Simulation summary

NaYS2 (R-3m), (11-20) surface, 3.9 Å film by DFT-PBEsol -> ionisation energy 5.6 eV
antifluorite Na₂Se, sodium-site potassium, 1 in 32 by DFT-PBE -> a-axis length 6.876 angstrom, average distance from the impurity site to the 4 nearest atoms 3.120 angstrom, relative change in volume per atom 1.447 %